[DFT (r2SCAN)] GeTiZr (space group P4/nmm): formation energy = -0.8 eV/atom
[r²SCAN+U] PdF2-type NiF2 (space group Pa-3): formation energy = -2.3 eV/atom [measured: NiF2 (rutile, P42/mnm): formation enthalpy = -652 kJ/mol]
[hybrid DFT (HSE06)] BiCuO₂ (space group C2/c): formation energy = -0.8 eV/atom
[r²SCAN+rVV10] Zn3SbTe2 (space group Cc): formation energy = -0.3 eV/atom
[r²SCAN+rVV10] HfN₂Sn (space group R3m): formation energy = -0.9 eV/atom
[DFT (r2SCAN)] Be₂InN₅Si₂ (space group C2): formation energy = -1.0 eV/atom
[r²SCAN+rVV10] CsGaSi₉Te₂Ti₆ (space group P-4m2): formation energy = -0.7 eV/atom
[r²SCAN+rVV10] CaLi₂OS (space group P6₃/mmc): formation energy = -2.2 eV/atom